{"compound": "Ge2MgSb7Te14", "space_group": "Cm", "system": "far pair", "method": "r2SCAN+rVV10", "shortest Mg–Mg distance [angstrom]": 7.713}